{"compound": "4H-SiC", "system": "Vac(Si)-mediated Ga(Si) diffusion, q=-1, unpaired electrons: 2", "method": "RPA+ on HSE06's orbitals", "remark": "The program warned of gap_may_close and lost_moment; this method missed its lab check", "E_m in the (0 0 1) plane [eV]": 5.50}
{"compound": "tetragonal Ga2CuAsTe2", "space_group": "#119", "system": "point defect As(Te), defect formation energy minimized over growth conditions", "method": "r²SCAN+rVV10 with HSE06 band edges", "formation energy ΔE_f with the Fermi level at the center of the bandgap [eV]": 0.20}
{"compound": "fergusonite NbLuO4", "space_group": "#15", "system": "point defect W(Nb)", "method": "r²SCAN with HSE06 band edges", "unpaired-spin count for q = +1": 0.00, "unpaired-spin count for q = 0": 1, "unpaired-spin count for q = -1": 2}
{"compound": "Ge", "system": "Ga(Ge)–F(i) center", "method": "DFT-HSE06", "E(0/2-) - E_VBM [eV]": 0.61, "E_CBM - E(0/2-) [eV]": 0.13}
{"compound": "baddeleyite-type HfO2", "system": "Mg(Hf)–Sn(Hf) center", "method": "PBE0", "remark": "the host may rearrange around Mg_Hf–Sn_Hf(+2); the host may rearrange around Mg_Hf(+1)", "association energy for Mg(Hf)^+ + Sn(Hf)^+ -> (Mg(Hf)–Sn(Hf))^2+ (> 0 is attractive) [eV]": 0.31}
{"compound": "Sr3Ge2B6O16", "space_group": "P-1", "system": "(011) surface, ending in O over SrO", "method": "DFT-r2SCAN", "γ_surf [J m-2]": 0.7}
{"compound": "Pt(Te1−xSx)2 (x = 0.26)", "space_group": "#164", "system": "random mixed crystal", "method": "r²SCAN+rVV10", "enthalpy of formation [eV per atom]": -0.4}
{"compound": "Na3SbO4", "space_group": "P2/c", "system": "(011) surface, ending in O over 2 Na, from the bulk band edges", "method": "DFT-HSE06", "conduction band minimum below the vacuum level [eV]": 1.9}
{"compound": "orthorhombic Ga2Ca5Sb6", "space_group": "#55", "system": "point defect Vac(Sb), 4h position, fractional coordinates 0.02, 0.4, 0.5, optimal growth conditions for forming this defect", "method": "r²SCAN+rVV10 with HSE06 band edges", "remark": "further charges may be stable", "formation energy at the VBM for charge state +1 [eV]": 0.78, "formation energy at the VBM for charge state 0 [eV]": 0.88, "formation energy at the VBM for charge state -1 [eV]": 0.96}
{"compound": "zircon (ZrSiO4)", "system": "point defect Zr(i)", "method": "DFT-HSE06", "E(4+/3+) - E_VBM [eV]": 3.01, "E_CBM - E(4+/3+) [eV]": 3.43, "E(3+/2+) - E_VBM [eV]": 3.73, "E_CBM - E(3+/2+) [eV]": 2.72, "E(2+/+) - E_VBM [eV]": 4.75, "E_CBM - E(2+/+) [eV]": 1.69}
{"compound": "rhombohedral ScLu3O6", "space_group": "#148", "system": "point defect Sc(i)", "method": "r²SCAN with HSE06 band edges", "unpaired-spin count for q = +3": 0.00, "unpaired-spin count for q = +2": 1, "unpaired-spin count for q = +1": 0.00, "unpaired-spin count for q = 0": 1, "unpaired-spin count for q = -1": 2}
{"compound": "Hf3ZrN4", "space_group": "P63/mmc", "system": "(10-11) surface, ending in Zr (out of ZrN) over N, N (out of HfN2), Hf, HfN (out of HfN2), Zr (out of ZrN), Hf, N (out of ZrN), N, 2 N (out of HfN2), Hf, Hf, Hf, HfN (out of HfN2) and N", "method": "DFT-r2SCAN", "work function [eV]": 2.8}